r²SCAN predicts that Ga₂Mg in P6/mmm, #191 has a volume-normalized absorption cross section of a small nanosphere in water (400–700 nm) of 5.8 μm²/μm³ and a volume-normalized absorption cross section of a small nanosphere in water (700–1350 nm) of 1.1 μm²/μm³.
r²SCAN gives Co4Al in I4/m a volume-normalized absorption cross section of a small nanosphere in water (400–700 nm) of 18 μm²/μm³ and a volume-normalized absorption cross section of a small nanosphere in water (700–1350 nm) of 4.8 μm²/μm³.
r²SCAN gives Ti2Mo3Si3 in Ibam a volume-normalized absorption cross section of a small nanosphere in water (400–700 nm) of 12 μm²/μm³ and a volume-normalized absorption cross section of a small nanosphere in water (700–1350 nm) of 4.0 μm²/μm³.
r²SCAN predicts that Y2CoAuAl4 in Amm2 has a volume-normalized absorption cross section of a small nanosphere in water (400–700 nm) of 16 μm²/μm³ and a volume-normalized absorption cross section of a small nanosphere in water (700–1350 nm) of 4.7 μm²/μm³.
r²SCAN predicts that CaAuIn5 in P4/mmm has a volume-normalized absorption cross section of a small nanosphere in water (400–700 nm) of 13 μm²/μm³ and a volume-normalized absorption cross section of a small nanosphere in water (700–1350 nm) of 3.1 μm²/μm³.
r²SCAN predicts that La2NiGa4Sn2 in I4/mmm has a volume-normalized absorption cross section of a small nanosphere in water (400–700 nm) of 14 μm²/μm³ and a volume-normalized absorption cross section of a small nanosphere in water (700–1350 nm) of 3.8 μm²/μm³.
r²SCAN predicts that Ba2MgAg2 in P4/mbm has a volume-normalized absorption cross section of a small nanosphere in water (400–700 nm) of 35 μm²/μm³ and a volume-normalized absorption cross section of a small nanosphere in water (700–1350 nm) of 7.4 μm²/μm³.
r²SCAN predicts that Ca₂Ga₃La in Cmmm, #65 has a volume-normalized absorption cross section of a small nanosphere in water (400–700 nm) of 18 μm²/μm³ and a volume-normalized absorption cross section of a small nanosphere in water (700–1350 nm) of 5.6 μm²/μm³.
r²SCAN predicts that TiFeNiGa in F-43m has a volume-normalized absorption cross section of a small nanosphere in water (400–700 nm) of 10 μm²/μm³ and a volume-normalized absorption cross section of a small nanosphere in water (700–1350 nm) of 5.4 μm²/μm³.
r²SCAN gives HfMo₂Ta₆ in C2/m, #12 a volume-normalized absorption cross section of a small nanosphere in water (400–700 nm) of 13 μm²/μm³ and a volume-normalized absorption cross section of a small nanosphere in water (700–1350 nm) of 4.9 μm²/μm³.
r²SCAN gives Sr₃YZn₄ in P4/mmm, #123 a volume-normalized absorption cross section of a small nanosphere in water (400–700 nm) of 29 μm²/μm³ and a volume-normalized absorption cross section of a small nanosphere in water (700–1350 nm) of 7.3 μm²/μm³.
r²SCAN predicts that BrEu₄HN₂ in R3̄m, #166 has a volume-normalized absorption cross section of a small nanosphere in water (400–700 nm) of 7.5 μm²/μm³ and a volume-normalized absorption cross section of a small nanosphere in water (700–1350 nm) of 12 μm²/μm³.
r²SCAN predicts that HoD3-type thulium trihydride has a volume-normalized absorption cross section of a small nanosphere in water (400–700 nm) of 3.2 μm²/μm³ and a volume-normalized absorption cross section of a small nanosphere in water (700–1350 nm) of 0.01 μm²/μm³.
r²SCAN predicts that Ga₄Pd₄Zr₃ in Immm, #71 has a volume-normalized absorption cross section of a small nanosphere in water (400–700 nm) of 17 μm²/μm³ and a volume-normalized absorption cross section of a small nanosphere in water (700–1350 nm) of 4.8 μm²/μm³.
r²SCAN predicts that AlCo₂Ti₃ in P4/mmm, #123 has a volume-normalized absorption cross section of a small nanosphere in water (400–700 nm) of 10 μm²/μm³ and a volume-normalized absorption cross section of a small nanosphere in water (700–1350 nm) of 4.7 μm²/μm³.
r²SCAN gives CaRh12B6 in R-3m a volume-normalized absorption cross section of a small nanosphere in water (400–700 nm) of 14 μm²/μm³ and a volume-normalized absorption cross section of a small nanosphere in water (700–1350 nm) of 4.3 μm²/μm³.
r²SCAN gives La₂RuZn in P2₁/m, #11 a volume-normalized absorption cross section of a small nanosphere in water (400–700 nm) of 13 μm²/μm³ and a volume-normalized absorption cross section of a small nanosphere in water (700–1350 nm) of 4.7 μm²/μm³.
r²SCAN gives LaRh₄Sr in F4̄3m, #216 a volume-normalized absorption cross section of a small nanosphere in water (400–700 nm) of 17 μm²/μm³ and a volume-normalized absorption cross section of a small nanosphere in water (700–1350 nm) of 3.2 μm²/μm³.
r²SCAN predicts that AuCdLa in P6̄2m, #189 has a volume-normalized absorption cross section of a small nanosphere in water (400–700 nm) of 23 μm²/μm³ and a volume-normalized absorption cross section of a small nanosphere in water (700–1350 nm) of 5.5 μm²/μm³.
r²SCAN gives Ir₅MoTa₄ in P4/mmm, #123 a volume-normalized absorption cross section of a small nanosphere in water (400–700 nm) of 8.5 μm²/μm³ and a volume-normalized absorption cross section of a small nanosphere in water (700–1350 nm) of 7.0 μm²/μm³.
r²SCAN predicts that Mo₄V₄W₃ in I4/mmm, #139 has a volume-normalized absorption cross section of a small nanosphere in water (400–700 nm) of 10 μm²/μm³ and a volume-normalized absorption cross section of a small nanosphere in water (700–1350 nm) of 3.9 μm²/μm³.
r²SCAN gives MgIrSn4 in I4/mcm a volume-normalized absorption cross section of a small nanosphere in water (400–700 nm) of 11 μm²/μm³ and a volume-normalized absorption cross section of a small nanosphere in water (700–1350 nm) of 3.3 μm²/μm³.
r²SCAN predicts that As₆Rh₇Y₄ in Im3̄m, #229 has a volume-normalized absorption cross section of a small nanosphere in water (400–700 nm) of 16 μm²/μm³ and a volume-normalized absorption cross section of a small nanosphere in water (700–1350 nm) of 5.5 μm²/μm³.
r²SCAN predicts that tungsten in Im3̄m, #229 has a volume-normalized absorption cross section of a small nanosphere in water (400–700 nm) of 11 μm²/μm³ and a volume-normalized absorption cross section of a small nanosphere in water (700–1350 nm) of 5.6 μm²/μm³.
r²SCAN predicts that STi₂Zr in Pnma, #62 has a volume-normalized absorption cross section of a small nanosphere in water (400–700 nm) of 12 μm²/μm³ and a volume-normalized absorption cross section of a small nanosphere in water (700–1350 nm) of 4.7 μm²/μm³.
r²SCAN predicts that TiB in Cmcm has a volume-normalized absorption cross section of a small nanosphere in water (400–700 nm) of 13 μm²/μm³ and a volume-normalized absorption cross section of a small nanosphere in water (700–1350 nm) of 6.2 μm²/μm³.
r²SCAN predicts that LaZn₄ in I4/mmm, #139 has a volume-normalized absorption cross section of a small nanosphere in water (400–700 nm) of 23 μm²/μm³ and a volume-normalized absorption cross section of a small nanosphere in water (700–1350 nm) of 5.1 μm²/μm³.
r²SCAN gives BaGa₇ in C2/m, #12 a volume-normalized absorption cross section of a small nanosphere in water (400–700 nm) of 9.3 μm²/μm³ and a volume-normalized absorption cross section of a small nanosphere in water (700–1350 nm) of 2.6 μm²/μm³.
r²SCAN+rVV10 gives AsPt₂Te in R3m, #160 a volume-normalized absorption cross section of a small nanosphere in water (400–700 nm) of 17 μm²/μm³ and a volume-normalized absorption cross section of a small nanosphere in water (700–1350 nm) of 3.6 μm²/μm³.
r²SCAN gives Ga₂Ni₃Tm in P6/mmm, #191 a volume-normalized absorption cross section of a small nanosphere in water (400–700 nm) of 20 μm²/μm³ and a volume-normalized absorption cross section of a small nanosphere in water (700–1350 nm) of 4.6 μm²/μm³.
r²SCAN gives Bi₂F₁₁Hf in Ibam, #72 a volume-normalized absorption cross section of a small nanosphere in water (400–700 nm) of 3.9 μm²/μm³ and a volume-normalized absorption cross section of a small nanosphere in water (700–1350 nm) of 15 μm²/μm³.
r²SCAN predicts that Cu₃Pd₂Pt₃ in C2/m, #12 has a volume-normalized absorption cross section of a small nanosphere in water (400–700 nm) of 15 μm²/μm³ and a volume-normalized absorption cross section of a small nanosphere in water (700–1350 nm) of 3.2 μm²/μm³.